{"compound": "Hf1 N6 Ti3 Zr2", "space_group": "#8", "method": "SCAN", "theoretical VBM–CBM gap [eV]": 0.00}